Calculated properties

formula & space group & system & theory & remark & result \\
\hline
amorphous indium gallium zinc oxide with an atomic ratio of In:Ga:Zn = 1:1:2 & - & In atom (with a share of the trapped electrons; neighbours O at 2.14, 2.20 and 2.21 Å; nearest metal Zn at 2.57 Å; 1.72 Å from the defect) at an O vacancy holding one H (charge -1; as H on metal; the missing O was bonded to 1 In, 1 Ga and 2 Zn; nearest metals In at 1.7 Å, Zn at 2.1 Å, Zn at 2.2 Å, Ga at 2.6 Å and Ga at 3.5 Å) & HSE06 on r2SCAN geometries & such values missed their lab check, which had only other elements; a learned potential made the glass; metals trap two of the electrons, and in HSE06 such forms are almost never as stable as charge +1 & ¹¹⁵In NMR quadrupolar coupling parameter C_Q -415 MHz; EFG tensor asymmetry 0.58 \\
the product complex of the gas-phase reaction MoOCl4 + Si(OH)3(Si(OH)3) → MoO(Si(OH)3)Cl3 + SiCl(OH)3 & - & singlet; second reactant: a molecular model of an oxygen vacancy, which is an Si-Si bond; surface modeled: silica & ωB97X-D3(BJ) & - & silicon–chlorine distance for the bond that the reaction forms 2.04 angstrom; Mayer bond order of the Si–Cl bond formed in the reaction 1.18 \\
α-quartz SiO2 & P3221 & Zr on Si's site next to interstitial H, net spin 0 μB at charge +1 and 1 μB at charge 0 & HISS & one charge is never the lowest (negative U) & configuration-coordinate difference ΔQ between the q = +1 and q = 0 equilibrium geometries 4.07 amu^½ Å; largest atom displacement on changing charge state, +1/0 0.41 angstrom \\
wurtzite AlN & P6₃mc, hexagonal & titanium-zinc pair (Ti_Al–Zn_Al), lowest formation energy configuration for each q & HSE06 & not checked against measurements & (+/0) CTL above the VBM 0.39 eV; dε(+1/0)/dP, referenced to the VBM -3 meV/GPa; ∂(E_CBM − ε(+1/0))/∂P 46 meV/GPa \\
amorphous indium gallium oxide with an atomic In:Ga ratio of 2:1 & - & In atom (bonded to 6 O; to 7 O without the defect; 2.51 Å from the defect) at an O vacancy (charge +2; the missing O was bonded to 4 In; nearest metals In at 1.8 Å, In at 2.3 Å, In at 2.5 Å, In at 2.8 Å and Ga at 3.5 Å) & LAK on r2SCAN geometries & such values missed their lab check, which had only other elements; a learned potential made the glass; includes a lasting rearrangement of the glass & ¹¹⁵In NMR quadrupolar coupling parameter C_Q 151 MHz \\
hydroxylated α-Al₂O₃(0001) surface with 15.3 bridging OH groups per nm² & - & band of the rock of CH3 bonded to Al (mixed with the bend of OH bonded to two Al; antisymmetric Al-C stretch of CH3 bonded to Al; the 3rd highest in wavenumber of 3 such; 7 modes per cell) at the reacting site after the step O-SiMe3* + Al2Me6 → O-Al2Me5* + SiMe4 (earlier: SiMe3(NMe2) binds at O-H and loses NMe2 as HNMe2), lateral cell size 1.4 nm² & GGA-PBEsol & such values missed their lab check in r2SCAN+rVV10; the product may have lower forms; less sure, as it couples to atoms that were held & harmonic vibrational frequency (intensity-weighted average) 618 cm^-1 \\
InN(0001):H & - & reaction NH2(g) + H* → NH3(g) (abstraction by a radical) at a surface In atom, θ_H = 0.75 ML, cell area 1.30 nm² & r2SCAN+rVV10 & not checked against measurements; its electronic state is in doubt & overall reaction energy, from separated reactants to separated products -2.28 eV; reaction energy ΔE, separated reactants → adsorbed products (before desorption) -3.79 eV; ΔE_des of the gaseous product 1.51 eV \\
β-Si3N4(0001) with 6.0 NH2 and 6.0 NH per nm² & - & band of the rock of NH2 bonded to Si (one mode per cell) at the reacting site after the step N-H* + HfCl4 → N-HfCl3* + HCl, 1.5 nm² cell & GGA-PBEsol & not checked against measurements; the product may have lower forms; less sure, as it couples to atoms that were held; rough, from few k-points & infrared intensity per cell, sum of the two in-plane polarizations 280 km/mol \\
amorphous InGaZnO4 with 6.9 OH per nm² & - & band of the O-H stretch of OH bonded to Ga (one mode per cell) at the reacting site after the step O-SiH2(NEt2)* + H2O → O-SiH2(OH)* + HNEt2 (earlier: SiH2(NEt2)2 binds at O-H and loses NEt2 as HNEt2), 1.2 nm² cell & r2SCAN+rVV10 & such values missed their lab check in r2SCAN+rVV10; one small patch, and a learned potential made the glass; the product may have lower forms & harmonic wavenumber 3798 cm^-1; anharmonic frequency (Morse estimate) 3612 cm^-1; harmonic wavenumber with deuterium substituted for hydrogen 2765 cm^-1 \\
single cobalt adatom at an A-type step, with its square microfacet, on Ir(111) & - & - & transition-state theory on RPBE with r2SCAN+rVV10's prefactor & the same calculation in r2SCAN+rVV10 missed its lab check on barriers & k_hop,down per path (T = 25 °C) 1.3e+07 s⁻¹; k_hop,down per path (T = 100 °C) 1.5e+08 s⁻¹; k_hop,down per path (T = 250 °C) 2.4e+09 s⁻¹; k_hop,down per path (T = 400 °C) 1.1e+10 s⁻¹ \\
t-phase (P42/nmc) HfO₂ with Sr dopants on 3.12% of cation sites and both compensating (1.56%) and uncompensated (3.12%) vacancies on the O sublattice & - & zero stress, one Hf₃₁SrO₆₁ special quasirandom structure (SQS) & HSE06 on r2SCAN+rVV10 geometries & the same calculation in r2SCAN+rVV10 missed its lab check; the tetragonal cell is distorted, and is tetragonal only on average & relative energy (polar Pca2_1 phase = 0) 34.1 meV per formula unit \\
fluorinated (1̄11) facet of m-HfO₂ carrying 18.3 F per nm² & - & recoil ejection of HfF from the surface, simulated at 0 K in a 1.31 nm² cell, one trajectory: HfF (4 Hf-O and 4 Hf-F bonds to the surface, Hf 2.02 Å below the highest atom) kicked as a whole along the outward normal with 12.42 eV, the departing fragment being the kicked atoms plus any ligands held on them, less any that have broken away & r2SCAN molecular dynamics & may be off, as the trajectory didn't conserve energy well & normal kinetic energy of the departing fragment at 139.06 fs 2.83 eV; normal kinetic energy of the departing fragment at 168.37 fs 2.97 eV; normal kinetic energy of the departing fragment at 198.37 fs 3.07 eV; normal kinetic energy of the departing fragment at 225.37 fs 2.97 eV; normal kinetic energy of the departing fragment at 258.37 fs 2.40 eV; normal kinetic energy of the departing fragment at 292.86 fs 1.66 eV \\
one O2 molecule on free-standing pristine monolayer InSe & - & - & HSE06-D3(BJ) on r2SCAN+rVV10 geometries & r2SCAN+rVV10 missed its lab check on the few such cases measured; bonds of the sheet break open; one such state, which may not be the lowest & energy of the dissociated, chemisorbed fragments relative to the free molecule -3.19 eV \\
Zn at the Σ3 (112)[1-10] symmetric tilt grain boundary in fcc Rh & - & one solute atom per 0.71 nm² & GGA-PBEsol & the same calculation in r2SCAN missed its lab check & segregation energy at the most stable site, relative to a substitutional site in bulk Rh (negative = favorable segregation) -0.14 eV \\
OH-terminated Si(111) (one OH per surface Si atom) & - & band of the antisymmetric C-H stretch of CH3 bonded to Si (6 modes per cell) at the reacting site after the step O-H* + SiMe3(NMe2) → O-SiMe3* + HNMe2, lateral cell size 1.2 nm² & GGA-PBEsol & an idealized termination; the product may have lower forms & harmonic vibrational frequency (intensity-weighted average) 3031 cm^-1 \\
Ge(OH)₃-SiH₃ + NH₄⁺/F⁻ (aqueous Ge–Si cleavage, SiGe cluster model) & - & associative reaction path, 1 M etchant as a preformed complex, 3 added explicit waters & PBE0-D3(BJ)/SMD//B3LYP-D4 & this method missed its lab check; the change with temperature is unreliable; ωB97M-V's barriers for Ge and SiGe are far above those from measured etch rates & common logarithm of the transition-state theory (TST) rate per bond per second with 1 molar pre-associated etchant at 80 °C -10.3 \\
Al & Fm3̄m, cubic & substitutional antimony impurity & r²SCAN & - & Sb magnetic moment 0 Bohr magnetons; relaxation volume 12.4 Å³; shortest Sb-Al interatomic distance 2.92 angstrom \\
titanium silicide (TiSi) & Pnma, orthorhombic & iridium at an interstitial site & RPBE on r2SCAN geometries & not checked against measurements & dissolution energy of Ir, referenced to bulk Ir 2.86 eV \\
zinc-blende GaAs & F4̄3m, cubic & nickel-on-gallium substitution, charge q = 0, 2S = 3, n_def = 1×10²⁰ cm⁻³ & r2SCAN + T-matrix and Boltzmann transport & this method missed its lab check; leaves out scattering by the defect's spin or reorientation & 300 K lattice thermal conductivity with phonon MFPs boundary-limited to 20 nm 6.59 W/(m K); 300 K lattice thermal conductivity with phonon MFPs boundary-limited to 100 nm 14.4 W/(m K); 300 K lattice thermal conductivity with phonon MFPs boundary-limited to 1000 nm 26.3 W/(m K) \\
amorphous indium gallium zinc oxide with an atomic ratio of In:Ga:Zn = 1:3:2 & - & Zn atom (bonded to 4 O at 1.93 to 2.03 Å), quenched sample no. 8, free of defects & HSE06 on r2SCAN geometries & such values missed their lab check; a learned potential made the glass & nuclear quadrupole coupling constant C_Q of ⁶⁷Zn 14.5 MHz \\
gaseous Ti(SiH3)(NMe2)3 & - & name: tris(dimethylamido)(silyl)titanium & binary-encounter-Bethe (BEB) theory on Hartree-Fock orbitals with an ωB97M-V threshold & not checked against measurements & Maxwellian EII rate coefficient at kT_e = 2 eV 1e-15 m³/s; Maxwellian EII rate coefficient at kT_e = 3 eV 7.2e-15 m³/s; Maxwellian EII rate coefficient at kT_e = 5 eV 4.3e-14 m³/s; Maxwellian EII rate coefficient at kT_e = 10 eV 2.2e-13 m³/s \\
atomic Cl on TaSi₂(101̄2), Si termination, precovered by 9.2 Cl per nm² & - & simulation cell of 1.53 nm² in the surface plane & rev-vdW-DF2 & the surface itself rearranges; the layer rearranges into a higher form than its reference, and a lower one may exist; an adsorbed state may be short-lived; the layer has a lower arrangement that the search missed; may include a further rebuilding of the surface; the layer is metastable & net adsorbate charge (Bader partitioning of the electron density) -0.62 e; work function shift upon adsorption 0.04 eV; highest-frequency harmonic mode of the adsorbate 245 cm^-1 \\
amorphous indium gallium zinc oxide with an atomic ratio of In:Ga:Zn = 1:3:6 & - & Zn atom (bonded to 4 O; to 5 O without the defect; 2.54 Å from the defect) at an O vacancy (charge 0; the missing O was bonded to 1 Ga and 3 Zn; nearest metals Ga at 1.4 Å, Zn at 1.7 Å, Zn at 1.8 Å, Zn at 2.5 Å and Zn at 3.5 Å) & HSE06 on r2SCAN geometries & such values missed their lab check; a learned potential made the glass & nuclear quadrupole coupling constant C_Q of ⁶⁷Zn 14.2 MHz \\
clean NiSi(010) surface (indexed in Pnma with b as the shortest axis) & - & N atom (bonded to 2 C and Ta; N-C 1.45 Å, N-Ta 1.94 Å; one of 2 alike) of intact adsorbed Ta(NMe2)5, surface coverage 0.44 nm⁻² & r2SCAN on r2SCAN+rVV10 geometries & the thin slab distorts; the surface is metastable, as it has a lower form; at best metastable, as a reacted form is lower; a charge-transfer final state, so the main line may lie higher & Bader charge of N with the core hole (hole charge included) -1.19 e; Bader electron gain ΔN of the adsorbate in response to core ionization (overestimates the transferred charge) 0.70 \\